{"compound": "hexagonal AuH3NaRb", "space_group": "P63/mmc", "method": "r2SCAN", "energy offset between the first and second valence bands [eV]": 0.43}
{"compound": "monoclinic GeHLiSr2", "space_group": "P21/m", "method": "r2SCAN", "volume [A^3/atom]": 23.9}
{"compound": "tetragonal PTi3", "space_group": "P42/n", "method": "r2SCAN", "net magnetic moment μ [μ_B/atom]": 0.00}
{"compound": "cubic InY7", "space_group": "Fm-3m", "method": "r2SCAN", "bare intraband plasma frequency ħω_p [eV]": 2.13, "lowest plasmon excitation energy [eV]": 11.81, "plasmonic FOM (−Re ε/Im ε) at 633 nm": 0.73, "percentage of solar radiation absorbed by an opaque slab [%]": 39, "luminous transmittance T_lum for a 10 nm thin film [%]": 37, "mean interband ε″ (800–2500 nm)": 46}